Calculated properties

1. Al<sub>4</sub>InGaP<sub>4</sub>As<sub>2</sub> in Cm, #8: PBEsol hole conductivity effective mass (directional harmonic mean) 0.258 m_0, formation energy referenced to the Cm phases of In<sub>5</sub>GaP<sub>4</sub>As<sub>2</sub> and Al<sub>5</sub>GaP<sub>4</sub>As<sub>2</sub> 4.497 meV per atom
2. BaSr3La4N4Se4 in P1: r²SCAN hole conductivity effective mass (directional harmonic mean) 1.776 m_0, formation energy referenced to the Pca21 phases of BaLaNSe and SrLaNSe 10.38 meV per atom